harmonic transition-state theory on r2SCAN+rVV10//rev-vdW-DF2 run on conversion of adsorbed CH₃CH(CH₃)OH to adsorbed CH₃CH(CH₃)O plus adsorbed hydrogen on Rh(111) covered beforehand by 1.3 hfac per nm², 1.57 nm² cell, hfac: hexafluoroacetylacetonate (remark: the same calculation in rev-vdW-DF2 missed its lab check on clean surfaces' barriers; the barrier may be too high, as the path starts above the reactants' lowest state; any barrier to entering the layer is left out; the slab's lower magnetic state isn't used; may be too fast, as any rise to the separated fragments isn't counted) finished: log10 of the unblocked reaction probability per gas-surface encounter at 300 °C (no blocking by the layer) = -0.1
harmonic transition-state theory on RPBE//rev-vdW-DF2 run on the reaction CH3CH2I* → C2H5* + I* on Ru(0001) precovered with 1.3 cod per nm², 1.59 nm² cell, cod: 1,5-cyclooctadiene (remark: any barrier to entering the layer is left out; further bonds break past the saddle) finished: log10 of the unblocked reaction probability per gas-surface encounter at 300 °C (no blocking by the layer) = -3.0
harmonic transition-state theory on rev-vdW-DF2 run on surface reaction Al(CH₃)₃_ads → Al(CH₃)₂_ads + CH₃_ads on Mo(321) with a Cl precoverage of 7.2 × 10¹⁴ atoms/cm², supercell area of 1.11 nm² (remark: this method missed its lab check on clean surfaces' barriers; the layer rearranges into a higher form than its reference, and a lower one may exist; may be too fast, as any rise to the separated fragments isn't counted) finished: log10 of the unblocked reaction probability per gas-surface encounter at 300 °C (no blocking by the layer) = -2.4
harmonic transition-state theory on optB88-vdW//rev-vdW-DF2 run on the reaction N2H4* → 2 NH2* on Ir(211) precovered with 1.6 (MeCp) per nm², 1.82 nm² cell (remark: the same calculation in rev-vdW-DF2 missed its lab check on clean surfaces' barriers; any barrier to entering the layer is left out) finished: log10 of the unblocked reaction probability per gas-surface encounter at 300 °C (no blocking by the layer) = 0.0